{"formula": "H3KO6Se2", "sg": "P21/c, No. 14", "xc": "r²SCAN+rVV10", "valence-band density-of-states effective mass [m_e]": 10, "Nv at 300 K [cm⁻³]": 8.2e+20, "energy separation between the two highest valence bands [eV]": 0.00}
{"formula": "ScSbSe3", "sg": "P21/m", "xc": "r²SCAN+rVV10", "valence-band density-of-states effective mass [m_e]": 0.71, "Nv at 300 K [cm⁻³]": 1.5e+19, "energy separation between the two highest valence bands [eV]": 0.70}
{"formula": "S4SbU", "sg": "C2/m, No. 12", "xc": "r²SCAN+rVV10", "valence-band density-of-states effective mass [m_e]": 1.9, "Nv at 300 K [cm⁻³]": 6.6e+19, "energy separation to the next valence band of the same spin [eV]": 0.02}
{"formula": "Cl8Cu2HfNa", "sg": "P-1, No. 2", "xc": "r²SCAN+rVV10", "valence-band density-of-states effective mass [m_e]": 6.8, "Nv at 300 K [cm⁻³]": 4.5e+20, "energy separation to the next valence band of the same spin [eV]": 0.36}
{"formula": "IIrSe", "sg": "C2/m, No. 12", "xc": "r²SCAN+rVV10", "valence-band density-of-states effective mass [m_e]": 2.1, "Nv at 300 K [cm⁻³]": 7.6e+19, "energy separation between the two highest valence bands [eV]": 0.04}
{"formula": "RhTeAt", "sg": "C2/m", "xc": "r²SCAN+rVV10", "valence-band density-of-states effective mass [m_e]": 1.9, "Nv at 300 K [cm⁻³]": 6.4e+19, "energy separation between the two highest valence bands [eV]": 0.36}
{"formula": "beta-Cl2O3SeZn2", "xc": "r²SCAN+rVV10", "valence-band density-of-states effective mass [m_e]": 7.1, "Nv at 300 K [cm⁻³]": 4.7e+20, "energy separation between the two highest valence bands [eV]": 0.00}
{"formula": "FGaS", "sg": "Pmn21, No. 31", "xc": "r²SCAN+rVV10", "valence-band density-of-states effective mass [m_e]": 6.7, "Nv at 300 K [cm⁻³]": 4.4e+20, "energy separation between the two highest valence bands [eV]": 0.10}
{"formula": "churchite-(Y) (YPO4·2H2O)", "xc": "r²SCAN+rVV10", "valence-band density-of-states effective mass [m_e]": 12, "Nv at 300 K [cm⁻³]": 9.9e+20, "energy separation between the two highest valence bands [eV]": 0.00}
{"formula": "Br2ClGeTl", "sg": "Cm, No. 8", "xc": "r²SCAN+rVV10", "valence-band density-of-states effective mass [m_e]": 0.14, "Nv at 300 K [cm⁻³]": 1.3e+18, "energy separation between the two highest valence bands [eV]": 2.29}
{"formula": "CrLiP2S6", "sg": "C2/c, No. 15", "xc": "r²SCAN+rVV10", "valence-band density-of-states effective mass [m_e]": 6.9, "Nv at 300 K [cm⁻³]": 4.5e+20, "energy separation to the next valence band of the same spin [eV]": 0.00}
{"formula": "Al2S3", "sg": "Cmc21", "xc": "r²SCAN+rVV10", "valence-band density-of-states effective mass [m_e]": 2.5, "Nv at 300 K [cm⁻³]": 1e+20, "energy separation between the two highest valence bands [eV]": 0.14}